Task: estimate the r2SCAN with HSE06 band edges result for substitutional lanthanum on the calcium site (La_Ca) in Ca3SiO (Imma) (Wyckoff position 4e (0, 0.25, 0.04), at the chemical potential limit most favorable to the defect).
Answer: formation energy at the VBM for charge state +1 0.15 eV and formation energy at the VBM for charge state 0 0.73 eV

Task: estimate the r2SCAN with HSE06 band edges result for substitutional chlorine on the oxygen site (Cl_O) in zinkosite (ZnSO4) (Wyckoff position 4c at (0.13, 0.25, 0.77), growth conditions giving the defect its lowest formation energy) (remark: By its imaginary polar vibration the perfect crystal would distort at 0 K, and these numbers are for the undistorted form).
Answer: formation energy at the VBM for charge state +1 -0.88 eV, formation energy at the VBM for charge state 0 2.81 eV and formation energy at the VBM for charge state -1 5.57 eV

Q: What does r2SCAN with HSE06 band edges give for hydrogen at an interstitial site (H_i) in Ga2Si2O7 (P21/c) (at the defect's most favorable μ limit)?
A: The formation energy at the VBM for charge state +1 is -2.38 eV and the formation energy at the VBM for charge state -1 is 7.06 eV.

Q: What does r2SCAN with HSE06 band edges give for zinc on the cadmium site (Zn_Cd) in ordered Cd0.2Zn0.8O (I-4m2) (at the defect's most favorable μ limit) (remark: Its formation energy is below zero at every Fermi level, so either the crystal takes up this defect in bulk, or a competing phase that would limit it isn't listed)?
A: The formation energy at the VBM for charge state 0 is -0.23 eV.